Calculated properties

amorphous HfO2 with 6.7 OH per nm², dimethylbis(methylcyclopentadienyl)hafnium adsorbed on a full inhibitor layer of butanethiol (bound by BuSH + OH* → C4H9S* + H2O; 3.3 per nm²), less one molecule per cell,, 1.19 nm² cell, gas at 10 Pa by transition-state theory on optB88-vdW//r²SCAN+rVV10 (remark: not checked against measurements; one patch of a glass that a learned potential made; with estimated vibrations) => log₁₀ of the equilibrium fractional surface coverage of the undissociated molecule at 250 °C, reactions excluded -4.1